{"compound": "film of tetragonal AlInP₂ (001) [zincblende (100)] on cubic ZnSe (100), lattice match 2", "method": "r²SCAN+rVV10", "remark": "not checked against measurements", "band offset VBM(AlInP₂) − VBM(ZnSe) [eV]": -0.15, "band offset CBM(AlInP₂) − CBM(ZnSe) [eV]": -0.12}
{"compound": "P-4m2 Si3Ge(112) [diamond structure (110)] on F-43m SiGe(110)", "method": "r²SCAN+rVV10 with HSE06 band edges", "remark": "not checked against measurements", "band offset VBM(Si₃Ge) − VBM(SiGe) [eV]": -0.21, "band offset CBM(Si₃Ge) − CBM(SiGe) [eV]": -0.39}